Computed values

Calculations on a (100)-oriented GaCoFe surface [I4mm, tetragonal] (5.7-Å-thick slab) with r2SCAN (remark: doubtful) yield a spin polarisation of the electronic states near the Fermi level of -39.60 %. With HSE06, we obtain for the (10-10) surface of Co3AuSn2 [P-3m1] (3.7 Å film) a spin polarisation of the electronic states near the Fermi level of 42.09 % and a max. atomic spin moment ms of 2.246 Bohr magnetons. With HSE06, we obtain for a (110)-oriented Au3TiMg2 surface [P4/mmm, tetragonal] (8.9-Å-thick slab) (remark: doubtful) a spin polarisation of the electronic states near the Fermi level of 5.93 %. With r2SCAN, we obtain for V2Y2O7 [Fd-3m, cubic] a spin polarisation of the electronic states near the Fermi level of 99.96 % and a max. atomic spin moment ms of 0.898 Bohr magnetons.